DFT results

Cu1 Lu1 Se3 Sr1 (Cmcm), (011)-oriented surface, Cu termination above Se | r²SCAN | surface energy per unit area: 0.51 J m-2
monoclinic lutetium nickelate, (010)-oriented surface, 2 O termination above Lu | r²SCAN | surface energy per unit area: 1.64 J m-2